Calculated properties

Q: What does r2SCAN give for Er2HfS5 [Pnma]?
A: The hole mass (along c) is 0.56 m_e, the hole mass (along b) is 0.83 m_e and the hole mass (along a) is 0.96 m_e.

Task: estimate the r2SCAN result for Y2Mo2Si2C [C2/m].
Answer: absorption of a small sphere in water (400 to 700 nm) 14 μm²/μm³ and absorption of a small sphere in water (700 to 1350 nm) 5.0 μm²/μm³

Task: estimate the r2SCAN result for BiCuMo2O8 [P1].
Answer: mean Bader charge (Bi) 2.14 e, mean Bader charge (Cu) 0.91 e, mean Bader charge (Mo) 2.78 e and mean Bader charge (O) -1.08 e

Q: What does r2SCAN+rVV10 shifted to the HSE06 gap give for vanadium pentoxide [P1]?
A: The refractive index at long wavelengths is 2.21, the electronic permittivity is 4.90, the refractive index at 589 nm is 2.32, the birefringence at long wavelengths is 0.443, the birefringence at 589 nm is 0.512 and the Abbe number is 16.
In experiments on V2O5 (Pmmn), the refractive index is 2.42 and the electronic permittivity is 4.